DFT results

A thin film exposing the (110) face of AuAg8 (about 12 Å thick ({100} on the underlying cubic axes)) was studied in LDA, where its DOS near EF (about ±0.2 eV) equals 0.308 states/eV per atom.
Within r2SCAN+rVV10, MoPd2 in R-3m is found to have a DOS near EF (about ±0.2 eV) of 0.991 states/eV per atom and an average Fermi velocity of 4.390 10⁵ m/s.